| crystal | symmetry | system | method | remark | E_form [eV/atom] | measured |
|---|---|---|---|---|---|---|
| Ag3Cu3Ba4 | P2/m | m/n superlattice, m = 1, n = 1 | r2SCAN | - | -0.08 | - |
| TiNiSi-type NiMnSi | - | - | PBEsol | - | -0.52 | - |
| GaZnPd4Zr2 | P-6m2 | m/n superlattice, m = 2, n = 2 | PBEsol | - | -0.72 | - |
| ordered Mo0.5W0.5Al5 | P321 | m/n superlattice, m = 2, n = 2 | r2SCAN | - | -0.23 | - |
| V4TaZr | F-43m | m/n superlattice, m = 1, n = 1 | PBEsol | - | -0.01 | - |
| CaMnSbH | P4/nmm | - | OFR2 | not the ground state; doubtful: it includes the strain energy of another functional's geometry | -0.49 | - |
| AgC2N3 | Cmcm | - | SevenNet-0+D3(BJ) (machine-learned potential) | - | 0.32 | - |
| PtNiSrGe | P2/m | m/n superlattice, m = 1, n = 1 | TPSS | doubtful: it includes the strain energy of another functional's geometry | -0.52 | - |
| TaNb2In | P2/c | 2 + 2 superlattice | SevenNet-l3i5 (machine-learned potential) | - | 0.24 | - |
| KZrO3 | C2/m | - | LAK | doubtful: it includes the strain energy of another functional's geometry | -2.82 | - |
| CoNbSi | F-43m | - | MS2 | doubtful: it includes the strain energy of another functional's geometry | -0.55 | - |
| wolframite-type MoMnO4 | - | - | r2SCAN | - | -2.21 | MoMnO4 (C2/m): formation enthalpy = -1192 kJ/mol (298 K) |
| Mn4TiTaB2 | Amm2 | m/n superlattice, m = 1, n = 1 | PBEsol | - | -0.54 | - |
| InCuMg2Ba | I4mm | - | r2SCAN | doubtful: it includes the strain energy of another functional's geometry | -0.18 | - |
| CaNiSnGe2 | I4mm | - | TM | doubtful: it includes the strain energy of another functional's geometry | -0.44 | - |
| ordered Mg0.5Zn0.5Se | P-421m | m/n superlattice, m = 2, n = 2 | HSE06 | - | -1.10 | - |